DFT results

1. Au$_{4}$ZnAl in No. 15: r²SCAN mean atomic volume 17 Å^3/atom
2. Ni$_{2}$FeTe$_{3}$ in No. 11: r²SCAN+rVV10 mean atomic volume 21 Å^3/atom
3. AgSn$_{2}$BrCl$_{4}$ in No. 12: r²SCAN+rVV10 mean atomic volume 25 Å^3/atom
4. Na3LiTi2Se6 in C2/m: r²SCAN mean atomic volume 22 Å^3/atom
5. Sc$_{2}$HfRu$_{3}$Ge$_{3}$ in No. 38: r²SCAN mean atomic volume 16 Å^3/atom
6. NiCuAu$_{2}$ in No. 65: r²SCAN mean atomic volume 14 Å^3/atom
7. antiperovskite Ni$_{3}$InN: r²SCAN mean atomic volume 11 Å^3/atom
8. KSrZn2F8 in I-4: r²SCAN mean atomic volume 15 Å^3/atom
9. SrCaZn2Bi4 in I4mm: r²SCAN+rVV10 mean atomic volume 28 Å^3/atom
10. HfZr$_{3}$Al$_{8}$ in No. 160: r²SCAN mean atomic volume 17 Å^3/atom
11. Y3ScIn4 in P4/mmm: r²SCAN mean atomic volume 25 Å^3/atom
12. Y3Mg2VS8 in R-3m: r²SCAN mean atomic volume 23 Å^3/atom